rhombohedral Rb₂Au₃TlSb₂ (No. 166) by r²SCAN+rVV10 -> electron density-of-states effective mass 0.22 m_e, smallest principal value of the conduction-band effective mass tensor 0.14 m_e, effective electron mass m_n* in the direction of largest mass 0.54 m_e, energy separation to the next conduction band at the CBM 1.17 eV, valence-band DOS effective mass 2.76 m_e, effective hole mass m_h* along the direction of smallest mass 0.41 m_e
Na2Ga3N3 (P3m1) by r²SCAN -> net spin moment 0.04 μB/atom
orthorhombic LiCaSb (No. 62) by r²SCAN -> crystal density 3.80 g/cm^3, formation energy ΔE_cp relative to the most competing phases -85 meV/atom, E_coh 3.18 eV/atom
orthorhombic YRhSi₂ (No. 71) by r²SCAN -> ΔE_f -0.97 eV/atom